1. H:Si(100)-2×1 with both atoms of every dimer singly terminated, reaction Si-H* + SiH2Me2 → Si-SiHMe2* + H2 (ligand exchange on a hydrogen-ended surface), periodic cell with a 1.18 nm² cross section: r2SCAN+rVV10 H-H distance at the transition state (a bond that the reaction forms) 0.80 Å, Si-Si distance at the transition state (a bond that the reaction forms) 3.77 Å, Si-H distance at the transition state (a bond that the reaction breaks, shorter of two) 2.10 Å, Si-H distance at the transition state (a bond that the reaction breaks, longer of two) 2.36 Å, lower bound on the transition state's imaginary frequency 343 cm-1